Calculated properties

monoclinic Cs4 Ir1 O4 in C2/m by PBEsol -> mean O NN distance 1.914 Å